First-principles data

Q: What does HISS give for a two-dimensional (2D) nanosheet of AgC$_4$N$_3$ (silver tricyanomethanide) in No. 46 (N = 2 layers)?
A: The ionization energy is 7.02 eV.

Task: estimate the LAK result for the (110) surface of Al2CO in I-42d (4.7 Å film).
Answer: ionization energy 4.94 eV

Task: estimate the DFT (r2SCAN) result for the (010) surface of Ag$_2$ZnIn$_2$S$_5$ in No. 8 (slab thickness = 4.0 Å).
Answer: ionization energy 5.67 eV

Task: estimate the DFT (LDA) result for a two-dimensional (2D) nanosheet of ordered WSe$_{1.5}$Te$_{0.5}$ in No. 10 (N = 2 layers).
Answer: ionization energy 4.76 eV